{"formula": "CaPdBN", "sg": "P4/nmm", "xc": "GGA-PBEsol", "volume [Å³ per atom]": 13}
{"formula": "GaAlSe2", "sg": "I4/mcm", "xc": "Hartree-Fock", "calculated band gap [eV]": 5.3}